- Ca<sub>2</sub>C<sub>3</sub> (space group C2/m, no. 12): the Wannier-Mott model (on r²SCAN's masses and permittivity) Wannier exciton Bohr radius a<sub>X</sub> 10.0 Å, Wannier-Mott exciton binding energy 0.110 eV
- bismuth bromide (space group Cmcm, no. 63): the Wannier-Mott model (on r²SCAN's masses and permittivity) Wannier exciton Bohr radius a<sub>X</sub> 10.6 Å, Wannier-Mott exciton binding energy 0.108 eV
- Li<sub>2</sub>Ba<sub>4</sub>Cd<sub>3</sub>As<sub>6</sub> (space group Cmcm, no. 63): the Wannier-Mott model (on r²SCAN's masses and permittivity) Wannier exciton Bohr radius a<sub>X</sub> 24.3 Å, Wannier-Mott exciton binding energy 0.028 eV
- NaLiCu<sub>2</sub>Te<sub>2</sub> (space group P2<sub>1</sub>/m, no. 11): the Wannier-Mott model (on r²SCAN's masses and permittivity) Wannier exciton Bohr radius a<sub>X</sub> 32.0 Å, Wannier-Mott exciton binding energy 0.026 eV
- CuInSi<sub>2</sub>SbAs<sub>3</sub> (space group P1, no. 1): the Wannier-Mott model (on r²SCAN's masses and permittivity) Wannier exciton Bohr radius a<sub>X</sub> 139.6 Å, Wannier-Mott exciton binding energy 0.003 eV
- KNaTe (space group Pnma, no. 62): the Wannier-Mott model (on r²SCAN's masses and permittivity) Wannier exciton Bohr radius a<sub>X</sub> 11.9 Å, Wannier-Mott exciton binding energy 0.149 eV
- Hg<sub>3</sub>O<sub>2</sub>Cl<sub>2</sub> (space group P2<sub>1</sub>/c, no. 14): the Wannier-Mott model (on r²SCAN's masses and permittivity) Wannier exciton Bohr radius a<sub>X</sub> 13.2 Å, Wannier-Mott exciton binding energy 0.095 eV
- InAlS<sub>3</sub> (space group Cc, no. 9): the Wannier-Mott model (on r²SCAN's masses and permittivity) Wannier exciton Bohr radius a<sub>X</sub> 5.9 Å, Wannier-Mott exciton binding energy 0.230 eV
- CaSnSe<sub>2</sub> (space group R-3m, no. 166): the Wannier-Mott model (on r²SCAN's masses and permittivity) Wannier exciton Bohr radius a<sub>X</sub> 37.7 Å, Wannier-Mott exciton binding energy 0.022 eV
- CsSn<sub>2</sub>Br<sub>5</sub> (space group I4/mcm, no. 140): the Wannier-Mott model (on r²SCAN's masses and permittivity) Wannier exciton Bohr radius a<sub>X</sub> 5.3 Å, Wannier-Mott exciton binding energy 0.296 eV
- LiGe<sub>2</sub>S (space group P-3m1, no. 164): the Wannier-Mott model (on r²SCAN's masses and permittivity) Wannier exciton Bohr radius a<sub>X</sub> 248.0 Å, Wannier-Mott exciton binding energy 0.003 eV
- HgBr2 (space group Cmc21): the Wannier-Mott model (on r²SCAN's masses and permittivity) Wannier exciton Bohr radius a<sub>X</sub> 5.6 Å, Wannier-Mott exciton binding energy 0.315 eV
- Zn4Se2I3Br (space group Pmm2): the Wannier-Mott model (on r²SCAN's masses and permittivity) Wannier exciton Bohr radius a<sub>X</sub> 15.0 Å, Wannier-Mott exciton binding energy 0.099 eV
- LiMgGaAs<sub>2</sub> (space group Fdd2, no. 43): the Wannier-Mott model (on r²SCAN's masses and permittivity) Wannier exciton Bohr radius a<sub>X</sub> 61.5 Å, Wannier-Mott exciton binding energy 0.013 eV
- β-gallium(III) selenide (space group Cc, no. 9): the Wannier-Mott model (on r²SCAN's masses and permittivity) Wannier exciton Bohr radius a<sub>X</sub> 28.4 Å, Wannier-Mott exciton binding energy 0.037 eV
- CuHg<sub>3</sub>Te<sub>2</sub>I<sub>3</sub> (space group P1, no. 1): the Wannier-Mott model (on r²SCAN's masses and permittivity) Wannier exciton Bohr radius a<sub>X</sub> 35.6 Å, Wannier-Mott exciton binding energy 0.026 eV
- Cu<sub>2</sub>InGaS<sub>4</sub> (space group I-4, no. 82): the Wannier-Mott model (on r²SCAN's masses and permittivity) Wannier exciton Bohr radius a<sub>X</sub> 41.2 Å, Wannier-Mott exciton binding energy 0.022 eV
- Zn3AsCl3 (space group P-3m1): the Wannier-Mott model (on r²SCAN's masses and permittivity) Wannier exciton Bohr radius a<sub>X</sub> 11.3 Å, Wannier-Mott exciton binding energy 0.132 eV
- lithium zinc arsenide (space group Pnma, no. 62): the Wannier-Mott model (on r²SCAN's masses and permittivity) Wannier exciton Bohr radius a<sub>X</sub> 56.2 Å, Wannier-Mott exciton binding energy 0.011 eV
- CaB<sub>2</sub>C<sub>2</sub> (space group I4/mcm, no. 140): the Wannier-Mott model (on r²SCAN's masses and permittivity) Wannier exciton Bohr radius a<sub>X</sub> 12.0 Å, Wannier-Mott exciton binding energy 0.050 eV
- Na2Cu2MgTe3 (space group P63mc): the Wannier-Mott model (on r²SCAN's masses and permittivity) Wannier exciton Bohr radius a<sub>X</sub> 35.1 Å, Wannier-Mott exciton binding energy 0.031 eV
- Zn<sub>2</sub>SeIBr (space group Imm2, no. 44): the Wannier-Mott model (on r²SCAN's masses and permittivity) Wannier exciton Bohr radius a<sub>X</sub> 15.1 Å, Wannier-Mott exciton binding energy 0.103 eV
- Ca₂AsBr (space group R3̄m): the Wannier-Mott model (on r²SCAN's masses and permittivity) Wannier exciton Bohr radius a<sub>X</sub> 9.4 Å, Wannier-Mott exciton binding energy 0.140 eV
- BiBr2F (space group Pmmn): the Wannier-Mott model (on r²SCAN's masses and permittivity) Wannier exciton Bohr radius a<sub>X</sub> 5.5 Å, Wannier-Mott exciton binding energy 0.272 eV
- thallium chloride (space group Cmmm, no. 65): the Wannier-Mott model (on r²SCAN's masses and permittivity) Wannier exciton Bohr radius a<sub>X</sub> 11.8 Å, Wannier-Mott exciton binding energy 0.134 eV
- Rb<sub>2</sub>InSbO<sub>3</sub> (space group R3m, no. 160): the Wannier-Mott model (on r²SCAN's masses and permittivity) Wannier exciton Bohr radius a<sub>X</sub> 14.0 Å, Wannier-Mott exciton binding energy 0.118 eV
- Sr<sub>2</sub>CdAs<sub>2</sub> (space group Cmc2<sub>1</sub>, no. 36): the Wannier-Mott model (on r²SCAN's masses and permittivity) Wannier exciton Bohr radius a<sub>X</sub> 50.5 Å, Wannier-Mott exciton binding energy 0.016 eV
- Cd2SnO4 (space group Pbam): the Wannier-Mott model (on r²SCAN's masses and permittivity) Wannier exciton Bohr radius a<sub>X</sub> 14.9 Å, Wannier-Mott exciton binding energy 0.103 eV
- NaCu<sub>3</sub>Te<sub>2</sub> (space group R-3m, no. 166): the Wannier-Mott model (on r²SCAN's masses and permittivity) Wannier exciton Bohr radius a<sub>X</sub> 67.0 Å, Wannier-Mott exciton binding energy 0.011 eV
- Li<sub>2</sub>HgSnSe<sub>4</sub> (space group I-4, no. 82): the Wannier-Mott model (on r²SCAN's masses and permittivity) Wannier exciton Bohr radius a<sub>X</sub> 19.7 Å, Wannier-Mott exciton binding energy 0.061 eV
- BaSnN2 (space group P63/mmc): the Wannier-Mott model (on r²SCAN's masses and permittivity) Wannier exciton Bohr radius a<sub>X</sub> 31.5 Å, Wannier-Mott exciton binding energy 0.027 eV
- Cu<sub>2</sub>Al<sub>2</sub>Se<sub>3</sub>S (space group C2, no. 5): the Wannier-Mott model (on r²SCAN's masses and permittivity) Wannier exciton Bohr radius a<sub>X</sub> 25.6 Å, Wannier-Mott exciton binding energy 0.043 eV